First-principles data

formula; system; functional; remark; I-H separation at the saddle point for the dissociating bond [Å]; H···Cl distance in the TS geometry (bond making) [Å]; imaginary frequency of the transition state (magnitude, rigid slab) [1/cm]; q_ads(TS), net Bader charge [e]; ZPE correction to the forward barrier [eV]
step HI* + Cl* → HCl* + I* on Ir(111) with a preadsorbed Cl coverage of 7.8 nm⁻²; lateral cell area: 1.03 nm²; rev-vdW-DF2; "the barrier may be too high, as the path starts above the reactants' lowest state; the search may have missed a lower arrangement of the layer"; 1.80; 1.86; 92; -0.06; -0.04